DFT results

| Compound | Symmetry | System | Method | Remark | Work function Φ [eV] |
|---|---|---|---|---|---|
| V3Mo2Rh (101) | P4/mmm, tetragonal | 8.6 Å film | PBEsol | - | 3.77 |
| Sc2N | - | (001) film, about 7 Å thick | PBEsol | - | 2.88 |
| Pt3Au2Cu4 | C2/m | (100) surface, 8.0 Å film | BEEF-vdW | - | 5.08 |
| RhGa3 | P42/mnm | (100) surface, 16.2 Å film | r2SCAN | - | 4.62 |
| YAuSi | Pnma | (001) surface, 3.9 Å film | PBEsol | - | 2.87 |
| Mn2Ga5 | - | (100) slab, about 9 Å thick, with Al for the outermost Ga | r2SCAN | doubtful | 4.06 |
| Nb2WMo2S10 | Cm | sheet, 2 layers | vdW-DF2 | - | 6.07 |
| V2MoCr (110) | P4/mmm, tetragonal | 6.3 Å film | PBEsol | - | 4.81 |